Computed values

Crystal  Symmetry  System  Functional  Remark  Result  expt.
rhombohedral chromic bromide  -  -  WC  -  magnetic moment 0.75 μB/atom  saturation moment per atom 0.75 μB
MoSiC2  P3m1, no. 156  ordered, space group P3m1, 12% unlike pairs  PBEsol  doubtful: it includes the strain energy of another functional's geometry  energy relative to the P3m1 order with 25% unlike pairs -19.64 meV/atom  -
silicon(IV) oxide  P6422, no. 181  -3.6% biaxial strain in (11-20), no Poisson relaxation  SevenNet-l3i5+D3(BJ) (machine-learned potential)  -  energy relative to the unstrained cell 35.85 meV/atom; mean in-plane stress, positive in tension -12.11 GPa  -
WMoSe4  -  sheet, +0.75% uniaxial strain in its plane, at right angles to a shortest lattice vector  PET-MAD-S 1.6 (machine-learned potential)  -  lowest optical phonon at the zone centre (negative if imaginary) 101.1 cm⁻¹  -